Computed values

Crystal & System & Functional & Remark & C_Q(⁷¹Ga) [MHz] & Quadrupole asymmetry parameter η \\
\hline
amorphous InGaZnO4 & Ga atom (bonded to 6 O; 3.05 Å from the defect) at interstitial H (charge -1; as H on metal; nearest metals In at 1.8 Å, In at 1.8 Å, Ga at 2.7 Å, Ga at 3.1 Å and In at 3.2 Å) & r²SCAN & such values missed their lab check; a learned potential made the glass; usually not the lowest form at this charge & -17.8 & 0.86 \\